{"formula": "TaWSi4", "sg": "P4/mmm", "xc": "r2SCAN", "resistivity from phonons at 300 K (in the basal plane) [μΩ cm]": 11.35, "resistivity from phonons at 300 K (along c) [μΩ cm]": 37.88, "electron-phonon coupling constant λ": 0.196, "electrons' mean free path at 300 K [nm]": 15.84}
{"formula": "ordered Mg0.5Zn0.5Se", "sg": "R-3m", "case": "uniaxially strained by -3.6% along [0001]", "xc": "PBE", "volume [Å³ per atom]": 19.8}
{"formula": "ScGaN2", "sg": "P3m1", "case": "-2% biaxial strain in the (0001) plane", "xc": "PBE", "remark": "doubtful", "hole mass (harmonic mean over directions) [m_e]": 7.620}
{"formula": "ordered Cd0.5Hg0.5S", "sg": "P-4m2", "xc": "PBEsol", "remark": "doubtful", "mean lattice thermal conductivity at 300 K [W/(m K)]": 2.050, "lattice thermal conductivity across the c axis at 300 K [W/(m K)]": 2.320, "lattice thermal conductivity along the c axis at 300 K [W/(m K)]": 1.510, "mean lattice thermal conductivity at 300 K with a single isotope of each element [W/(m K)]": 2.072}
{"formula": "L11 PtCu", "case": "at a pressure of 3 GPa", "xc": "PBEsol", "volume [Å³ per atom]": 13.2}
{"formula": "TiAgIn2", "sg": "P3m1", "xc": "MACE-MPA-0 (machine-learned potential)", "remark": "doubtful: the cell is unstable against strain in DFT", "elastic constant C11 [GPa]": 72.23, "elastic constant C12 [GPa]": 57.84, "elastic constant C13 [GPa]": 39.76, "elastic constant C33 [GPa]": 88.49, "elastic constant C44 [GPa]": -11.52}
{"formula": "LaAg", "sg": "Pm-3m", "case": "in the ScAg lattice", "xc": "PET-MAD-S 1.6 (machine-learned potential)", "remark": "without LO-TO splitting", "highest zone-center phonon frequency [cm⁻¹]": 169}
{"formula": "Pb2ZnSTe2", "sg": "P-3m1", "xc": "PET-OMAD-S (machine-learned potential)", "lowest optical phonon at the zone centre (negative if imaginary) [cm⁻¹]": 35.66}